a free-standing (10-10) film of 6 cation layers cut from wurtzite (P63mc) ZnO, 2×1 cell, with 3 H2O taken up on each face per 34 Å² cell by r²SCAN+rVV10 (remark: not checked against measurements) -> tensile surface stress along the 6.46 Å in-plane lattice vector (compression negative) -0.47 N/m, diagonal component of the surface stress tensor perpendicular to the 6.46 Å lattice vector (tension taken as positive) -0.61 N/m, absolute value of the shear surface stress τ<sub>xy</sub> with x parallel to the 6.46 Å lattice vector 0.00 N/m